Dy₄Sb₃ (I4̄3d) was studied in r2SCAN+rVV10 (remark: metallic, and in good metals electrons carry most of the heat), where its electronic thermal conductivity by Wiedemann Franz at 300 K (r2SCAN) equals 6.0 W/(m K), its bulk over shear modulus equals 2.11, its longitudinal sound speed equals 3.72 km/s, its transverse sound speed equals 2.00 km/s, its mean sound speed equals 2.24 km/s, its Debye temperature equals 222 K and its minimum lattice thermal conductivity equals 0.48 W/(m K). GeLaNi₄ (Cmmm) was studied in r²SCAN (remark: metallic, and in good metals electrons carry most of the heat), where its electronic thermal conductivity by Wiedemann Franz at 300 K equals 27 W/(m K), its bulk over shear modulus equals 2.66, its longitudinal sound speed equals 5.03 km/s, its transverse sound speed equals 2.52 km/s, its mean sound speed equals 2.83 km/s, its Debye temperature equals 345 K and its minimum lattice thermal conductivity equals 0.94 W/(m K). AsLa₂Pd₂Si (P6̄m2) was studied in r²SCAN (remark: metallic, and in good metals electrons carry most of the heat), where its electronic thermal conductivity by Wiedemann Franz at 300 K equals 17 W/(m K), its bulk over shear modulus equals 2.64, its longitudinal sound speed equals 4.50 km/s, its transverse sound speed equals 2.26 km/s, its mean sound speed equals 2.54 km/s, its Debye temperature equals 267 K and its minimum lattice thermal conductivity equals 0.63 W/(m K). Ge₃NTi₅ (P6₃/mcm) was studied in r²SCAN (remark: metallic, and in good metals electrons carry most of the heat), where its electronic thermal conductivity by Wiedemann Franz at 300 K equals 11 W/(m K), its bulk over shear modulus equals 1.43, its longitudinal sound speed equals 7.09 km/s, its transverse sound speed equals 4.27 km/s, its mean sound speed equals 4.72 km/s, its Debye temperature equals 581 K and its minimum lattice thermal conductivity equals 1.5 W/(m K). Nb₃S₂ (I4/mmm) was studied in r2SCAN+rVV10 (remark: metallic, and in good metals electrons carry most of the heat), where its electronic thermal conductivity by Wiedemann Franz at 300 K (r2SCAN) equals 23 W/(m K), its bulk over shear modulus equals 1.29, its longitudinal sound speed equals 5.06 km/s, its transverse sound speed equals 3.12 km/s, its mean sound speed equals 3.45 km/s, its Debye temperature equals 397 K and its minimum lattice thermal conductivity equals 0.94 W/(m K). D1a Ni₄W was studied in r²SCAN (remark: metallic, and in good metals electrons carry most of the heat), where its electronic thermal conductivity by Wiedemann Franz at 300 K equals 28 W/(m K), its bulk over shear modulus equals 2.49, its longitudinal sound speed equals 5.74 km/s, its transverse sound speed equals 2.94 km/s, its mean sound speed equals 3.29 km/s, its Debye temperature equals 436 K and its minimum lattice thermal conductivity equals 1.3 W/(m K). Sn₃Sr₂Zn (P6₃/mmc) was studied in r²SCAN (remark: metallic, and in good metals electrons carry most of the heat), where its electronic thermal conductivity by Wiedemann Franz at 300 K (PBEsol + spin-orbit coupling) equals 8.5 W/(m K), its bulk over shear modulus equals 1.47, its longitudinal sound speed equals 3.79 km/s, its transverse sound speed equals 2.26 km/s, its mean sound speed equals 2.51 km/s, its Debye temperature equals 239 K and its minimum lattice thermal conductivity equals 0.47 W/(m K). Within r²SCAN, Al₅Co (I4/mcm) (remark: metallic, and in good metals electrons carry most of the heat) is found to have an electronic thermal conductivity by Wiedemann Franz at 300 K of 19 W/(m K), a bulk over shear modulus of 1.94, a longitudinal sound speed of 7.28 km/s, a transverse sound speed of 4.02 km/s, a mean sound speed of 4.48 km/s, a Debye temperature of 538 K and a minimum lattice thermal conductivity of 1.4 W/(m K). Within r²SCAN, RuY₃Zn₂ (P4/mmm) (remark: metallic, and in good metals electrons carry most of the heat) is found to have an electronic thermal conductivity by Wiedemann Franz at 300 K of 22 W/(m K), a bulk over shear modulus of 2.00, a longitudinal sound speed of 4.50 km/s, a transverse sound speed of 2.46 km/s, a mean sound speed of 2.75 km/s, a Debye temperature of 293 K and a minimum lattice thermal conductivity of 0.68 W/(m K). Within r²SCAN, Ge₆Os₇Tm₄ (Im3̄m) (remark: metallic, and in good metals electrons carry most of the heat) is found to have an electronic thermal conductivity by Wiedemann Franz at 300 K of 6.5 W/(m K), a bulk over shear modulus of 1.91, a longitudinal sound speed of 4.69 km/s, a transverse sound speed of 2.60 km/s, a mean sound speed of 2.90 km/s, a Debye temperature of 338 K and a minimum lattice thermal conductivity of 0.84 W/(m K). RhW (Pmma) was studied in r²SCAN (remark: metallic, and in good metals electrons carry most of the heat), where its electronic thermal conductivity by Wiedemann Franz at 300 K equals 56 W/(m K), its bulk over shear modulus equals 2.05, its longitudinal sound speed equals 5.64 km/s, its transverse sound speed equals 3.06 km/s, its mean sound speed equals 3.42 km/s, its Debye temperature equals 416 K and its minimum lattice thermal conductivity equals 1.1 W/(m K). Within r²SCAN, IrMgPtZn (F4̄3m) (remark: metallic, and in good metals electrons carry most of the heat) is found to have an electronic thermal conductivity by Wiedemann Franz at 300 K of 220 W/(m K), a bulk over shear modulus of 2.20, a longitudinal sound speed of 4.59 km/s, a transverse sound speed of 2.44 km/s, a mean sound speed of 2.73 km/s, a Debye temperature of 335 K and a minimum lattice thermal conductivity of 0.90 W/(m K).